Computed values

* vanadium disulfide (#58): AM05 average DOS within approximately ±0.2 eV of the Fermi level 0.593 states/eV per atom, spin polarization near the Fermi level 38.04 %, maximum site-projected spin moment 0.876 μB
* TaVNi (Amm2): DFT-PBE volume 14.0 Å^3/atom
* ordered Hf₀.₂₅Ti₀.₇₅O₂ (#8), (100)-plane biaxial strain: -1.5%, cell clamped out of plane: GFN1-xTB (tight binding) (remark: doubtful) conduction-band effective mass 2.73 m_0
* barium silver tin sulfide (BaAg₂SnS₄) (#23): DFT-PBEsol (remark: doubtful: the gap is so narrow that the bands may be inverted) conduction-band effective mass 0.30 m_0
* SbTe₄ (#124), biaxially strained by -1.5% in the (001) plane: DFT-PBE mean in-plane stress (negative in compression) -1.310 GPa
* In2AlPSb2 (Cm), -0.8% biaxial strain in the (001) plane: DFT-PBE volume 30.2 Å^3/atom
* CdMg₃S₂Se₂ (#35), biaxially strained by +0.75% in the (001) plane: HSE06@PBE computed lowest direct band-gap energy E_dir 3.139 eV
* h-BN (P63/mmc), at 4.5 GPa: DFT-r2SCAN (remark: doubtful) directional harmonic mean hole mass ⟨1/m_h*⟩⁻¹ 0.911 m_0
* Ge3N4 (I-43d): r2SCAN+D3(BJ)-ATM formation energy from the elements -0.15 eV atom⁻¹; vs expt.: Ge3N4 (phase not stated): formation enthalpy -65.3 kJ/mol (298 K)
* ordered In₂S₂.₅Se₀.₅ (#5), at 4 gigapascals: GW (G0W0 from PBEsol) computed lowest direct band-gap energy E_dir 1.007 eV
* intermetallic CoNiAl₂ (#65), biaxially strained by +1% in the (001) plane: PET-OMat-S (machine-learned potential) elastic strain energy 1.333 meV atom⁻¹, mean in-plane stress (negative in compression) 1.862 GPa
* ordered Ge₀.₅Si₀.₅O₂ (#65), (100)-plane biaxial strain: +2%, cell clamped out of plane: DFT-PBEsol lowest ω_opt(Γ) (< 0 if imaginary) 193.6 cm^-1, mean high-frequency relative permittivity 4.049